Simulation summary

We ran r²SCAN on ZrO2 (P21/c) (baddeleyite structure, axes a < b < c, β = 99°, in tension along [100], other stresses relaxed) and found that its ε_trans along [010] at ε_axial = +11.2% is -3.0 %, its ε_trans along [010] at ε_axial = +11.9% is -3.1 % and its ε_trans along [010] at ε_axial = +12.2% is -3.1 %.

We ran r²SCAN on an ordered alloy with Ni on 1 of 16 Cu sites in Cu (Fm-3m) (neutral Cu15Ni cell of symmetry Im-3m, in tension along [110], other stresses relaxed) and found that its ε_trans along [001] at ε_axial = +10% is -9.9 %.

We ran r²SCAN on cuprous iodide (CuI) (F-43m) ([100] tensile deformation with full transverse and shear relaxation) (remark: past the first instability in r2SCAN) and found that its ε_trans along [010] at ε_axial = +60% is -10.3 %, its ε_trans along [010] at ε_axial = +62.5% is -10.3 %, its ε_trans along [010] at ε_axial = +65% is -10.3 %, its ε_trans along [010] at ε_axial = +67.5% is -10.4 % and its ε_trans along [010] at ε_axial = +70% is -10.6 %.

When niobium mononitride (NbN) (Fm-3m) (relaxed [111] tensile loading at a fixed hydrostatic pressure of 4 GPa, with the pressurized crystal as the stress and strain reference) is calculated with r²SCAN (remark: in r2SCAN the structure is unstable, or nearly so, even before it's strained), the ε_trans (⊥ load, ⊥ [1-10]) at ε_axial = +45% is -9.0 %, the ε_trans (⊥ load, ⊥ [1-10]) at ε_axial = +47.5% is -9.1 %, the ε_trans (⊥ load, ⊥ [1-10]) at ε_axial = +50% is -9.3 %, the ε_trans (⊥ load, ⊥ [1-10]) at ε_axial = +52.5% is -9.4 %, the ε_trans (⊥ load, ⊥ [1-10]) at ε_axial = +55% is -9.5 % and the ε_trans (⊥ load, ⊥ [1-10]) at ε_axial = +57.5% is -9.6 %.

When TaAl3 (I4/mmm) (D022 structure, under a constant hydrostatic pressure of 8 GPa, in tension along [001], other stresses relaxed, stress and strain counted from the hydrostatic state) is calculated with r²SCAN, the ε_trans (⊥ load, ⊥ [100]) at ε_axial = +1% is -0.2 %, the ε_trans (⊥ load, ⊥ [100]) at ε_axial = +2.5% is -0.4 %, the ε_trans (⊥ load, ⊥ [100]) at ε_axial = +5% is -0.7 %, the ε_trans (⊥ load, ⊥ [100]) at ε_axial = +7.5% is -1.0 %, the ε_trans (⊥ load, ⊥ [100]) at ε_axial = +10% is -1.3 % and the ε_trans (⊥ load, ⊥ [100]) at ε_axial = +12.5% is -1.5 %.

When titanium diboride (TiB₂) (P6/mmm) (AlB₂-type, uniaxial tension along [2-1-10], other stress components relaxed) is calculated with r²SCAN (remark: past the first instability in r2SCAN), the ε_trans along [0001] at ε_axial = +20% is -2.7 %, the ε_trans along [0001] at ε_axial = +22.5% is -3.0 %, the ε_trans along [0001] at ε_axial = +25% is -3.1 %, the ε_trans along [0001] at ε_axial = +27.5% is -3.3 %, the ε_trans along [0001] at ε_axial = +30% is -3.5 % and the ε_trans along [0001] at ε_axial = +32.5% is -3.6 %.

We ran r²SCAN on an ordered alloy with Mn on 1 of 16 Mo sites in Mo (Im-3m) (neutral Mo15Mn cell of symmetry Pm-3m, in tension along [100], other stresses relaxed) and found that its ε_trans along [010] at ε_axial = +1% is -0.3 %, its ε_trans along [010] at ε_axial = +2.5% is -0.6 %, its ε_trans along [010] at ε_axial = +5% is -1.3 %, its ε_trans along [010] at ε_axial = +7.5% is -1.9 %, its ε_trans along [010] at ε_axial = +10% is -2.6 % and its ε_trans along [010] at ε_axial = +12.5% is -3.4 %.

We ran r²SCAN on pentatitanium trisilicide (Ti₅Si₃) (P6₃/mcm) (Mn₅Si₃-type, uniaxial tension along [2-1-10], other stress components relaxed) (remark: run without spin, though a magnetic state lies lower at the highest stress) and found that its ε_trans (⊥ load, ⊥ [0001]) at ε_axial = +1% is -0.4 %, its ε_trans (⊥ load, ⊥ [0001]) at ε_axial = +2.5% is -0.9 %, its ε_trans (⊥ load, ⊥ [0001]) at ε_axial = +5% is -1.7 %, its ε_trans (⊥ load, ⊥ [0001]) at ε_axial = +7.5% is -2.4 %, its ε_trans (⊥ load, ⊥ [0001]) at ε_axial = +10% is -3.0 % and its ε_trans (⊥ load, ⊥ [0001]) at ε_axial = +12.5% is -3.6 %.

We ran r²SCAN on rhodium aluminide (RhAl) (Pm-3m) ([111] tensile deformation with full transverse and shear relaxation) (remark: past the first instability in r2SCAN) and found that its ε_trans (⊥ load, ⊥ [1-10]) at ε_axial = +17.5% is -4.2 %, its ε_trans (⊥ load, ⊥ [1-10]) at ε_axial = +20% is -4.8 %, its ε_trans (⊥ load, ⊥ [1-10]) at ε_axial = +22.5% is -5.3 %, its ε_trans (⊥ load, ⊥ [1-10]) at ε_axial = +25% is -5.8 %, its ε_trans (⊥ load, ⊥ [1-10]) at ε_axial = +27.5% is -6.4 % and its ε_trans (⊥ load, ⊥ [1-10]) at ε_axial = +30% is -6.9 %.

When hafnium mononitride (HfN) (Fm-3m) ([111] tensile deformation with full transverse and shear relaxation) is calculated with r²SCAN, the ε_trans along [1-10] at ε_axial = +1% is -0.3 %, the ε_trans along [1-10] at ε_axial = +2.5% is -0.7 %, the ε_trans along [1-10] at ε_axial = +5% is -1.4 %, the ε_trans along [1-10] at ε_axial = +7.5% is -2.0 %, the ε_trans along [1-10] at ε_axial = +10% is -2.6 % and the ε_trans along [1-10] at ε_axial = +12.5% is -3.0 %.

When WC (P-6m2) (WC-type structure, under a constant hydrostatic pressure of 8 GPa, in tension along [2-1-10], other stresses relaxed, stress and strain counted from the hydrostatic state) is calculated with r²SCAN, the ε_trans (⊥ load, ⊥ [0001]) at ε_axial = +15% is -4.8 %, the ε_trans (⊥ load, ⊥ [0001]) at ε_axial = +17.5% is -5.6 %, the ε_trans (⊥ load, ⊥ [0001]) at ε_axial = +20% is -6.5 %, the ε_trans (⊥ load, ⊥ [0001]) at ε_axial = +22.5% is -7.8 %, the ε_trans (⊥ load, ⊥ [0001]) at ε_axial = +25% is -9.2 % and the ε_trans (⊥ load, ⊥ [0001]) at ε_axial = +27.5% is -10.6 %.

We ran r²SCAN on KTaO3 (Pm-3m) (cubic perovskite structure, in tension along [110], other stresses relaxed) (remark: run without spin, though a magnetic state lies lower at the highest stress; past the first instability in r2SCAN) and found that its ε_trans along [001] at ε_axial = +15% is -1.5 %, its ε_trans along [001] at ε_axial = +17.5% is -1.7 %, its ε_trans along [001] at ε_axial = +20% is -1.9 %, its ε_trans along [001] at ε_axial = +22.5% is -2.1 %, its ε_trans along [001] at ε_axial = +25% is -2.3 % and its ε_trans along [001] at ε_axial = +27.5% is -2.4 %.

When niobium trialuminide (NbAl₃) (I4/mmm) (TiAl3-type (D022) structure, pulled in tension along [001] under a constant hydrostatic pressure of 4 GPa, other stresses allowed to relax, with stress and strain zeroed at the pressurized state) is calculated with r²SCAN (remark: past the first instability in r2SCAN), the ε_trans (⊥ load, ⊥ [100]) at ε_axial = +17.5% is -1.5 %, the ε_trans (⊥ load, ⊥ [100]) at ε_axial = +20% is -1.6 %, the ε_trans (⊥ load, ⊥ [100]) at ε_axial = +22.5% is -1.7 %, the ε_trans (⊥ load, ⊥ [100]) at ε_axial = +25% is -1.9 %, the ε_trans (⊥ load, ⊥ [100]) at ε_axial = +27.5% is -2.0 % and the ε_trans (⊥ load, ⊥ [100]) at ε_axial = +30% is -2.1 %.

When ruthenium monosilicide (RuSi) (Pm-3m) (relaxed [111] tensile loading at a fixed hydrostatic pressure of −2 GPa, stress and strain measured from equilibrium at that pressure) is calculated with r²SCAN (remark: past the first instability in r2SCAN), the ε_trans (⊥ load, ⊥ [1-10]) at ε_axial = +7.5% is -2.2 %, the ε_trans (⊥ load, ⊥ [1-10]) at ε_axial = +10% is -2.9 %, the ε_trans (⊥ load, ⊥ [1-10]) at ε_axial = +12.5% is -3.4 %, the ε_trans (⊥ load, ⊥ [1-10]) at ε_axial = +15% is -4.0 %, the ε_trans (⊥ load, ⊥ [1-10]) at ε_axial = +17.5% is -4.6 % and the ε_trans (⊥ load, ⊥ [1-10]) at ε_axial = +20% is -5.1 %.

We ran PBEsol on nickel (Ni) (Fm-3m) ([211] tensile deformation with full transverse and shear relaxation) and found that its ε_trans (⊥ load, ⊥ [01-1]) at ε_axial = +1% is -0.2 %, its ε_trans (⊥ load, ⊥ [01-1]) at ε_axial = +2.5% is -0.5 %, its ε_trans (⊥ load, ⊥ [01-1]) at ε_axial = +5% is -1.2 % and its ε_trans (⊥ load, ⊥ [01-1]) at ε_axial = +7.5% is -1.9 %.

When cadmium selenide (CdSe) (P6₃mc) (hexagonal wurtzite, tensile loading parallel to [10-10], cell otherwise free to deform) is calculated with r²SCAN, the ε_trans along [-12-10] at ε_axial = +22.5% is -3.9 %.

When LiF (Fm-3m) (in tension along [111], other stresses relaxed) is calculated with r²SCAN, the ε_trans along [1-10] at ε_axial = +15% is -0.9 %.

We ran r²SCAN on tantalum mononitride (TaN) (P-62m) (ε structure, uniaxial tensile stress in the [0001] direction) (remark: past the first instability in r2SCAN) and found that its ε_trans (⊥ load, ⊥ [2-1-10]) at ε_axial = +20% is -3.4 %, its ε_trans (⊥ load, ⊥ [2-1-10]) at ε_axial = +22.5% is -3.6 %, its ε_trans (⊥ load, ⊥ [2-1-10]) at ε_axial = +25% is -3.8 %, its ε_trans (⊥ load, ⊥ [2-1-10]) at ε_axial = +27.5% is -3.9 %, its ε_trans (⊥ load, ⊥ [2-1-10]) at ε_axial = +30% is -4.1 % and its ε_trans (⊥ load, ⊥ [2-1-10]) at ε_axial = +32.5% is -4.2 %.

We ran r²SCAN on titania (TiO₂) (P4₂/mnm) (rutile-type, tension parallel to [110] (other stress components fully relaxed)) (remark: past the first instability in r2SCAN) and found that its ε_trans (⊥ load, ⊥ [001]) at ε_axial = +13.8% is 1.5 %, its ε_trans (⊥ load, ⊥ [001]) at ε_axial = +15% is 1.7 %, its ε_trans (⊥ load, ⊥ [001]) at ε_axial = +17.5% is 2.0 % and its ε_trans (⊥ load, ⊥ [001]) at ε_axial = +20% is 2.2 %.

When an ordered alloy formed by replacing 1 out of every 16 W atoms with Ag in tungsten (W) (Im-3m) (neutral W₁₅Ag supercell, space group Pm-3m, uniaxial tension along [100], transverse stresses relaxed) is calculated with r²SCAN, the ε_trans along [010] at ε_axial = +1% is -0.3 %, the ε_trans along [010] at ε_axial = +2.5% is -0.7 %, the ε_trans along [010] at ε_axial = +5% is -1.5 %, the ε_trans along [010] at ε_axial = +7.5% is -2.2 %, the ε_trans along [010] at ε_axial = +10% is -3.1 % and the ε_trans along [010] at ε_axial = +12.5% is -4.0 %.

When cadmium telluride (CdTe) (F-43m) (under uniaxial compression along [111], all other stress components relaxed) is calculated with r²SCAN, the ε_trans (⊥ load, ⊥ [1-10]) at ε_axial = −12% is 3.7 %, the ε_trans (⊥ load, ⊥ [1-10]) at ε_axial = −14% is 4.3 %, the ε_trans (⊥ load, ⊥ [1-10]) at ε_axial = −16% is 4.9 %, the ε_trans (⊥ load, ⊥ [1-10]) at ε_axial = −18% is 5.5 %, the ε_trans (⊥ load, ⊥ [1-10]) at ε_axial = −20% is 6.1 % and the ε_trans (⊥ load, ⊥ [1-10]) at ε_axial = −22% is 6.6 %.

We ran r²SCAN on PtAl2 (Fm-3m) (fluorite-type structure, under a constant hydrostatic pressure of 4 GPa, in tension along [100], other stresses relaxed, stress and strain counted from the hydrostatic state) (remark: past the first instability in r2SCAN) and found that its ε_trans along [010] at ε_axial = +10% is -3.8 %, its ε_trans along [010] at ε_axial = +12.5% is -4.8 %, its ε_trans along [010] at ε_axial = +15% is -5.6 %, its ε_trans along [010] at ε_axial = +17.5% is -6.5 %, its ε_trans along [010] at ε_axial = +20% is -7.3 % and its ε_trans along [010] at ε_axial = +22.5% is -8.0 %.

We ran r²SCAN on an ordered alloy formed by replacing 1 out of every 16 Ru atoms with Os in ruthenium metal (Ru) (P6₃/mmc) (cell formula Ru₁₅Os, SG P-6m2, charge 0, tensile axis [0001], other σij = 0) and found that its ε_trans (⊥ load, ⊥ [2-1-10]) at ε_axial = +10.4% is -1.7 %, its ε_trans (⊥ load, ⊥ [2-1-10]) at ε_axial = +10.9% is -1.8 %, its ε_trans (⊥ load, ⊥ [2-1-10]) at ε_axial = +12.5% is -2.1 % and its ε_trans (⊥ load, ⊥ [2-1-10]) at ε_axial = +15% is -2.6 %.

We ran r²SCAN on an ordered alloy formed by replacing 1 out of every 16 Ge atoms with In in germanium (Ge) (Fd-3m) (cell formula Ge₁₅In, SG F-43m, charge 0, tensile axis [111], other σij = 0) and found that its ε_trans along [1-10] at ε_axial = +1% is -0.2 %, its ε_trans along [1-10] at ε_axial = +2.5% is -0.5 %, its ε_trans along [1-10] at ε_axial = +5% is -0.9 %, its ε_trans along [1-10] at ε_axial = +7.5% is -1.3 %, its ε_trans along [1-10] at ε_axial = +10% is -1.5 % and its ε_trans along [1-10] at ε_axial = +12.5% is -1.8 %.

When AlAs (F-43m) (under a constant hydrostatic tension of 2 GPa, in tension along [100], other stresses relaxed, stress and strain counted from the hydrostatic state) is calculated with r²SCAN, the ε_trans (⊥ load, ⊥ [010]) at ε_axial = +15% is -3.2 %, the ε_trans (⊥ load, ⊥ [010]) at ε_axial = +17.5% is -3.5 %, the ε_trans (⊥ load, ⊥ [010]) at ε_axial = +20% is -3.7 %, the ε_trans (⊥ load, ⊥ [010]) at ε_axial = +22.5% is -3.8 %, the ε_trans (⊥ load, ⊥ [010]) at ε_axial = +25% is -3.9 % and the ε_trans (⊥ load, ⊥ [010]) at ε_axial = +27.5% is -3.9 %.

When beryllium selenide (BeSe) (F-43m) ([100] tensile deformation with full transverse and shear relaxation) is calculated with r²SCAN (remark: past the first instability in r2SCAN), the ε_trans (⊥ load, ⊥ [010]) at ε_axial = +45% is -3.3 %, the ε_trans (⊥ load, ⊥ [010]) at ε_axial = +47.5% is -3.2 %, the ε_trans (⊥ load, ⊥ [010]) at ε_axial = +50% is -3.0 %, the ε_trans (⊥ load, ⊥ [010]) at ε_axial = +52.5% is -2.9 %, the ε_trans (⊥ load, ⊥ [010]) at ε_axial = +55% is -2.9 % and the ε_trans (⊥ load, ⊥ [010]) at ε_axial = +57.5% is -2.9 %.

When silicon dioxide (SiO₂) (P4₁2₁2) (tetragonal α-cristobalite, [110] tension, other five stress components relaxed) is calculated with r²SCAN (remark: the structure may change to another form before the highest stress; past the peak, where the crystal may have given way; past the first instability in r2SCAN), the ε_trans (⊥ load, ⊥ [001]) at ε_axial = +55% is -25.2 %.

We ran r²SCAN on titanium mononitride (TiN) (Fm-3m) ([221] tensile deformation with full transverse and shear relaxation) (remark: past the first instability in r2SCAN) and found that its ε_trans (⊥ load, ⊥ [1-10]) at ε_axial = +12.5% is -2.3 %.

We ran r²SCAN on table salt (NaCl) (Fm-3m) ([111] tensile deformation with full transverse and shear relaxation) (remark: past the first instability in r2SCAN) and found that its ε_trans along [1-10] at ε_axial = +22.5% is -3.4 %, its ε_trans along [1-10] at ε_axial = +25% is -3.5 %, its ε_trans along [1-10] at ε_axial = +27.5% is -3.4 %, its ε_trans along [1-10] at ε_axial = +30% is -3.3 %, its ε_trans along [1-10] at ε_axial = +32.5% is -3.1 % and its ε_trans along [1-10] at ε_axial = +35% is -2.9 %.

We ran r²SCAN on pentamolybdenum trisilicide (Mo₅Si₃) (I4/mcm) (W₅Si₃-type, uniaxial tension along [001], other stress components relaxed) (remark: past the first instability in r2SCAN) and found that its ε_trans (⊥ load, ⊥ [100]) at ε_axial = +10% is -2.1 %, its ε_trans (⊥ load, ⊥ [100]) at ε_axial = +12.5% is -2.6 %, its ε_trans (⊥ load, ⊥ [100]) at ε_axial = +15% is -3.1 %, its ε_trans (⊥ load, ⊥ [100]) at ε_axial = +17.5% is -3.6 %, its ε_trans (⊥ load, ⊥ [100]) at ε_axial = +20% is -4.0 % and its ε_trans (⊥ load, ⊥ [100]) at ε_axial = +22.5% is -4.4 %.

We ran r²SCAN on boron phosphide (BP) (F-43m) ([100] tensile deformation with full transverse and shear relaxation) and found that its ε_trans (⊥ load, ⊥ [010]) at ε_axial = +1% is -0.2 %, its ε_trans (⊥ load, ⊥ [010]) at ε_axial = +2.5% is -0.4 %, its ε_trans (⊥ load, ⊥ [010]) at ε_axial = +5% is -0.7 %, its ε_trans (⊥ load, ⊥ [010]) at ε_axial = +7.5% is -0.9 %, its ε_trans (⊥ load, ⊥ [010]) at ε_axial = +10% is -1.1 % and its ε_trans (⊥ load, ⊥ [010]) at ε_axial = +12.5% is -1.2 %.

When barium tin oxide (BaSnO₃) (Pm-3m) (cubic perovskite structure, stretched along [100] with the remaining stresses relaxed to zero) is calculated with r²SCAN (remark: past the first instability in r2SCAN), the ε_trans along [010] at ε_axial = +7.5% is -1.5 %, the ε_trans along [010] at ε_axial = +10% is -2.0 %, the ε_trans along [010] at ε_axial = +12.5% is -2.3 %, the ε_trans along [010] at ε_axial = +15% is -2.7 %, the ε_trans along [010] at ε_axial = +17.5% is -3.0 % and the ε_trans along [010] at ε_axial = +20% is -3.3 %.